Calculated properties

a-InGaZnO4 at a low density of 5.53 g/cm³, Zn atom (neighbours O at 1.92, 2.03 and 2.06 Å; H at 1.66 Å; nearest metal Ga at 2.94 Å; 1.66 Å from the defect) at an O vacancy holding one H (charge +1; as H on metal; the missing O was bonded to 1 Ga and 2 Zn; nearest metals Ga at 1.7 Å, Zn at 2.0 Å, Ga at 3.0 Å, Zn at 3.1 Å and Ga at 3.7 Å) / r2SCAN (remark: such values missed their lab check; a learned potential made the glass) / nuclear quadrupole coupling constant C_Q of ⁶⁷Zn: -19.3 MHz / EFG asymmetry parameter η: 0.50